Calculations on In2Ga2P2SbAs in Cm with r2SCAN+D3(BJ) (remark: doubtful: it includes the strain energy of another functional's geometry) yield an energy relative to the Pm order with 62% unlike pairs of 16.39 meV/atom.
Calculations on In2GaAlP2As2 in Pm (46% unlike-species pairs, Pm ordering) with PBE+D3(BJ) (remark: doubtful: it includes the strain energy of another functional's geometry) yield an energy relative to the Pm order with 62% unlike pairs of 19.82 meV/atom.
With GFN1-xTB (tight binding), we obtain for InGaAl2P4 in Pm (Pm order with 46% unlike pairs) an energy relative to the Pm order with 62% unlike pairs of 0.447 meV/atom.
With PBE+D3(BJ), we obtain for In4NPAs2 in P1 (remark: doubtful: it includes the strain energy of another functional's geometry) an energy relative to the Pm order with 62% unlike pairs of 5.361 meV/atom.